crystal  symmetry  system  method  remark  ΔE_form at ε_vol = -1.5% (hydrostatic), q = -2, EF at VBM [meV]  ΔE_form at ε_vol = +1.5% (hydrostatic), q = -2, EF at VBM [meV]  change in defect formation energy at -2% biaxial strain in the (001) plane for charge state -2, with the Fermi level at the VBM [meV]  change in defect formation energy at +2% biaxial strain in the (001) plane for charge state -2, with the Fermi level at the VBM [meV]  change in defect formation energy at -1% strain under uniaxial stress along [100], charge state -2, Fermi level at the VBM [meV]  change in defect formation energy at +1% strain under uniaxial stress along [100], charge state -2, Fermi level at the VBM [meV]
monoclinic HfO2  P21/c  Sr on Hf's site next to a vacancy of O, in its lowest form at each charge  HSE06  not checked against measurements  208  -195  574  -511  121  -132